With DFT (LDA), we obtain for P42/nmc-phase Hf0.5Zr0.5O2 whose cation sites are 6.25% Sr and whose O sites are 3.12% vacant, the vacancies compensating the dopant (εxx = εyy = +2% referred to the polar phase's (111) plane, this phase's own lowest-energy orientation, one SQS realization, Hf15Zr15Sr2O62) (remark: not checked against measurements; the tetragonal cell is distorted, and is tetragonal only on average) a mean electronic dielectric constant of 5.21.
Calculations on the tetragonal P42/nmc phase of Hf0.5Zr0.5O2 with Y (6.25% of cation sites) and Gd (6.25% of cation sites), charge-balanced by vacancies on 3.12% of the O sublattice (fully relaxed, single Hf14Zr14Y2Gd2O62 SQS) with DFT-PBEsol (remark: not checked against measurements; the tetragonal cell is distorted, and is tetragonal only on average; nearer to cubic than to tetragonal) yield a mean electronic dielectric constant of 5.24.
Calculations on P42/nmc-phase HfO2 whose cation sites are 12.5% Sc and whose O sites are 3.12% vacant, the vacancies compensating the dopant (εxx = εyy = +2% referred to the polar phase's (001) plane, this phase's own lowest-energy orientation, one SQS realization, Hf28Sc4O62) with r²SCAN+rVV10 (remark: not checked against measurements; the tetragonal cell is distorted, and is tetragonal only on average) yield a mean electronic dielectric constant of 4.56.
With DFT-PBEsol, we obtain for Hf0.5Zr0.5O2, tetragonal, S.G. P42/nmc, cation sites 6.25% In and 6.25% Ta (fully relaxed, single Hf14Zr14In2Ta2O64 SQS) (remark: not checked against measurements) a mean electronic dielectric constant of 5.39.
With DFT-PBEsol, we obtain for polar orthorhombic (Pca21) ZrO2 with N on 3.12% of the anion sites and F on 3.12% of the anion sites (supercell of Zr32O60N2F2, σij = 0 for all components) (remark: not checked against measurements) a mean electronic dielectric constant of 5.55.
With DFT (LDA), we obtain for monoclinic P21/c HfO2 with 6.25% cation-site Sr doping and 3.12% of O sites vacant for charge compensation (fully relaxed, single Hf30Sr2O62 SQS) (remark: not checked against measurements) a mean electronic dielectric constant of 4.86.
With DFT-r2SCAN, we obtain for tetragonal (P42/nmc) Hf0.5Zr0.5O2 with Te on 3.12% of the cation sites (stress-free, one quasi-random Zr16Hf15TeO64 cell) (remark: not checked against measurements) a mean electronic dielectric constant of 4.96.
Calculations on Hf0.5Zr0.5O2 (polar orthorhombic, No. 29) doped with Gd and Nb on 12.5% and 12.5% of the cation sites respectively (fully relaxed, single Hf12Zr12Gd4Nb4O64 SQS) with DFT-HSE06 (remark: not checked against measurements) yield a mean electronic dielectric constant of 4.63.